{"compound": "gaseous MoH6⁻", "system": "doublet, anion of: molybdenum hexahydride", "method": "ωB97X-D3(BJ)", "net atomic charge of molybdenum in the Hirshfeld scheme [e]": 0.13, "lowest Hirshfeld (stockholder) charge at any one hydrogen centre [e]": -0.24, "most positive hydrogen Hirshfeld atomic charge [e]": -0.17, "Hirshfeld ρ_s(Mo)": 0.95, "minimum Hirshfeld spin population on any H atom": 0.00, "maximum Hirshfeld spin population ρ_s(H)": 0.02}
{"compound": "amorphous SiO₂ with 4.1 OH/nm²", "system": "inhibitor layer of tris(dimethylamino)(methyl)silane (bound by SiMe(NMe2)3 + H* → SiC5H15N2* + C2H7N), 1.45 nm² supercell", "method": "HSE06-D3(BJ)//r2SCAN+rVV10", "remark": "r2SCAN+rVV10 missed its lab check on layers' densities and losses; one patch of a glass that a learned potential made; the slab has a lower form", "maximum coverage before sites run out or added molecules gain over 0.7 eV less than the first [molecules per nm²]": 1.4}
{"compound": "(Ca, W)-codoped t-Hf₀.₅Zr₀.₅O₂ (P42/nmc) with dopants on 6.25% and 6.25% of cation sites, respectively", "system": "fully relaxed Hf₁₄Zr₁₄Ca₂W₂O₆₄ supercell, one special quasi-random structure", "method": "r²SCAN", "remark": "the same calculation in r2SCAN+rVV10 missed its lab check; the tetragonal cell is distorted, and is tetragonal only on average", "energy difference from the polar Pca2_1 phase, E − E(Pca2_1) [meV per formula unit]": 4.6}
{"compound": "gaseous SiH3(OSiMe3)", "method": "PBE0-D3(BJ)", "molecular dipole [D]": 1.06, "HOMO eigenvalue [eV]": -8.12, "calculated HOMO–LUMO gap [eV]": 7.81, "zero-point correction [kJ/mol]": 368.9, "standard entropy S° at 298 K [J/(mol K)]": 426, "harmonic wavenumber of the strongest infrared band [cm^-1]": 1091}
{"compound": "stack of orthorhombic Hf0.5Zr0.5O2 between TiN(111) electrodes with 5.6 more O per nm²", "system": "the stack's interface 1", "method": "GGA-PBEsol", "remark": "one small model of the interface; the same calculation in HSE06 failed its lab check on electron barriers", "p-type Schottky barrier height (Fermi level to oxide VBM) [eV]": 3.78}
{"compound": "Mo(110)-(2×1)-O (θ = 1/2, 3-fold hollow sites)", "system": "C atom (bonded to H, 2 C and Co; one of 5 alike) of intact adsorbed CoCp(CO)2, surface coverage 0.89 nm⁻²", "method": "r2SCAN on r2SCAN+rVV10 geometries", "ground-state partial charge on C from Bader analysis [e]": -0.11, "Bader charge of C with the core hole (hole charge included) [e]": -1.24, "gain in QTAIM electron population of the adsorbate due to the core hole (exaggerates the charge transfer)": 0.77, "initial-state C 1s CLS range over like atoms (max − min) [eV]": 0.15}
{"compound": "Al(CH₃)₂ + SiH₃Cl abstraction channel of the gas-phase Al(CH₃)₂Cl + SiH₃ reaction", "method": "ωB97M-V//ωB97X-D3(BJ)", "Δ_rH(298 K) [kJ/mol]": 62.1, "Gibbs free energy of the products relative to the reactants at 100 °C and 1 bar [kJ/mol]": 63.6, "Gibbs free energy of the products relative to the reactants at 200 °C and 1 bar [kJ/mol]": 64.0, "Gibbs free energy of the products relative to the reactants at 300 °C and 1 bar [kJ/mol]": 64.4, "Gibbs free energy of the products relative to the reactants at 400 °C and 1 bar [kJ/mol]": 64.8}
{"compound": "[PtCl₂(OH)₂(H₂O)₂](aq) + H⁺(aq) + Cl⁻(aq) = [PtCl₃(OH)(H₂O)₂](aq) + H₂O", "method": "ωB97M-V/SMD//B3LYP-D4 with no outer waters and a literature proton hydration energy", "remark": "not checked against measurements, and ωB97M-V/SMD's mean absolute error on binding constants is 8.1 log units", "log_10 K (25 °C)": 9.6, "standard Gibbs free energy change for the reaction at 25 °C [kJ/mol]": -55.0}
{"compound": "a 2-atom Mn cluster on graphene", "system": "unreacted with the surface", "method": "rev-vdW-DF2", "remark": "the same calculation in r2SCAN+rVV10 missed its lab check", "energy of the heaped or upright form less the flat-lying form [eV]": -0.42}
{"compound": "oxygen vacancy with incorporated nitrogen near the interface between amorphous HfO₂ and the amorphous In₃GaZn₂O₈ beneath it", "system": "0.5 angstroms inside the In₃GaZn₂O₈ (amorphous) from interface 1", "method": "HISS", "remark": "one site in one model; includes a wider rearrangement of the stack; not checked against measurements", "binding energy of N relative to a free N atom (positive if bound), Fermi level at the CBM of amorphous In₃GaZn₂O₈ [eV]": 4.32}
{"compound": "N₂_i molecule in a-In-Ga-Zn-O at an In:Ga:Zn atomic ratio of 2:3:1", "system": "site beside a cavity, molecular N₂ when q = 0, no metal–N bond at either end, n-type limit with E_F at the CBM, vs. N₂ gas", "method": "DD-PBE0", "remark": "a learned potential made the glass; not checked against measurements; without dispersion; one site in one model", "energy of formation for charge state 0 [eV]": 1.39}
{"compound": "gas-phase reaction Hf(MeCp)(OiPr)3 → Hf(MeCp)(OH)(OiPr)2 + propene", "method": "transition-state theory on PBE0-D3(BJ)", "remark": "not checked against measurements", "log10 of the high-pressure-limit rate constant in s⁻¹ at 200 °C": -15.0, "log10 of the high-pressure-limit rate constant in s⁻¹ at 300 °C": -9.9, "log10 of the high-pressure-limit rate constant in s⁻¹ at 400 °C": -6.4}
{"compound": "CHNH₂/Cu(111) adsorption system", "method": "rev-vdW-DF2", "remark": "this method missed its lab check", "formation energy E_f with respect to gaseous CH₄, NH₃ and H₂ [eV]": 2.03}
{"compound": "amorphous Al2O3 with 7.2 F per nm²", "system": "surface Al atom (bonded to 2 F and O, and to 2 F of the adsorbate; 0.9 Å below the adsorbate-free surface's top heavy atom) beside reacted NF3 (split into NO (with O from the slab, with no bond to the surface) and 3 × F (on Al)), coverage 0.90 per nm²", "method": "HSE06 ΔSCF on r2SCAN+rVV10 geometries", "remark": "its lab check passed, but had no case like this; one small patch, and a learned potential made the glass; the surface is metastable, as it has a lower form; its calibration, in a metal, may not carry over; other products may be lower", "Al 2p3/2 XPS binding energy referred to the vacuum level of the surface before adsorption and calibrated to a single measured peak [eV]": 82.05}
{"compound": "B-tantalum(V) oxide", "system": "molybdenum substitutional on tantalum (Mo_Ta), chemical potentials referenced to the elemental phases", "method": "HSE", "remark": "not converged with the cell's size; a hybrid suits this metal reservoir poorly; not checked against measurements", "ΔE_f(q = -3) with the Fermi energy at the VBM [eV]": 15.76}
{"compound": "unsupported (001) thin film of β-phase (C2/m) Ga₂O₃ with a thickness of 6 cation layers", "system": "indexed on a 12.2 × 3.0 × 5.8 Å cell, 2×1 cell, with 1 × (O replaced by 2 Cl) on each face per 37 Å² cell", "method": "one-shot HSE06 on r2SCAN+rVV10 orbitals and geometries", "remark": "not checked against measurements; the k-mesh can miss a band edge", "electron affinity from the bulk CBM, averaged over both surfaces [eV]": 4.62}
{"compound": "gas-phase dissociative electron attachment e⁻ + In(allyl)Me → InMe + allyl⁻", "method": "ωB97M-V//ωB97X-D3(BJ)", "remark": "not checked against measurements", "thermochemical threshold E_th(0 K) [eV]": 0.03}
{"compound": "one Re adatom on free-standing monolayer h-BN with a four-atom hole (one N and its three neighbours) whose 6 rim atoms are replaced by O", "method": "RPBE on r2SCAN+rVV10 geometries", "remark": "the same calculation in r2SCAN+rVV10 missed its lab check", "energy relative to an adatom on the pristine sheet at its deepest site [eV]": -0.01, "energy change from an adatom on the pristine sheet to the transition state for crossing the sheet [eV]": 2.00}
{"compound": "β-trisilicon tetranitride", "space_group": "P6₃/m", "system": "arsenic substitutional on silicon (As_Si), q = +1, defect density 1×10²⁰ cm⁻³, without phonon-carrier scattering, orientational average", "method": "r2SCAN + T-matrix and Boltzmann transport", "remark": "this method missed its lab check on dopants that give free carriers; the defect's scattering is probably a little low; this method makes the pure crystal's conductivity far too high; a defect's relative effect may be much too large", "relative reduction in κ_ph (300 K) [%]": 44}
{"compound": "bixbyite indium sesquioxide", "system": "gallium substitutional on indium (Ga_In), charge +1, spin 1/2, on the In site with 6 O at a mean 2.18 Å, about C1 symmetry, nucleus: In with 6 O at 2.11 to 2.34 Å, 2.34 Å from the atom with the most spin", "method": "HSE", "remark": "the isotropic part lacks core polarization", "smallest-magnitude principal value of the ¹¹⁵In hyperfine tensor [MHz]": -35.3, "principal ¹¹⁵In hyperfine coupling constant of intermediate magnitude [MHz]": -36.8, "largest-magnitude principal value of the ¹¹⁵In hyperfine tensor [MHz]": -42.1}
{"compound": "H_i in a-In-Zn-O (In:Zn = 1:1)", "system": "162-atom supercell, sample 1, E_F at the CBM, referenced to ½H₂", "method": "DD-PBE0", "remark": "a learned potential made the glass; not checked against measurements; includes a lasting rearrangement of the glass", "formation energy of a hydroxyl with two nearby trapped electrons at the most stable site in charge state -1 [eV]": -0.73}
{"compound": "an O vacancy in amorphous In-Ga-Zn oxide (In:Ga:Zn = 5:1:6)", "system": "mean over sites", "method": "HISS", "remark": "a learned potential made the glass; not checked against measurements", "smallest single-jump barrier for the vacancy to move, charge +2 [eV]": 0.59}
{"compound": "intermediate in the aqueous cleavage of the In-As bond of InCl2(H2O)-AsH2 (a cluster model of InAs) by acid hydrolysis with H3O⁺", "system": "3 further explicit waters, etchant at 1 mol/L, hydrolysis; at this point: with the bond whole and no new group other than water on the metal", "method": "B3LYP-D4/C-PCM", "In–As(leaving group) distance [angstrom]": 2.721}
{"compound": "4H-carborundum", "system": "molybdenum substitutional on silicon (Mo_Si), global-minimum configuration found for each charge state", "method": "HSE", "remark": "not checked against measurements", "formation energy change ΔE_form of the defect in charge state 0 for a -1.5% hydrostatic change in cell volume [meV]": 162, "formation energy change ΔE_form of the defect in charge state 0 for a +1.5% hydrostatic change in cell volume [meV]": -157, "change in defect formation energy at -2% biaxial strain in the (001) plane for charge state 0 [meV]": 454, "change in defect formation energy at +2% biaxial strain in the (001) plane for charge state 0 [meV]": -457, "formation energy at -1% strain under [100] uniaxial stress relative to the unstrained crystal, charge state 0, energetically most favourable orientation [meV]": 88, "formation energy at +1% strain under [100] uniaxial stress relative to the unstrained crystal, charge state 0, energetically most favourable orientation [meV]": -93}